Simulation summary

compound	space group	functional	states at the Fermi level [per eV per atom]
CuHfP2	No. 129	r²SCAN	0.30
RhRuScY	No. 99	r²SCAN	0.48
Ga9Rh2Ca	No. 191	r²SCAN	0.22
Au3SrBa4	No. 9	r²SCAN	0.65